Computed values

| Compound | Case | Functional | Remark | Longest Cl-Si bond length in the adsorbate [angstrom] |
|---|---|---|---|---|
| SiCl4 adsorbed on Si-terminated MnP-type RhSi(011) (axes b < a < c) precovered with 12.6 Si per nm² | 1.58 nm² cell | rev-vdW-DF2 | the search may have missed a lower arrangement of the layer | 2.04 |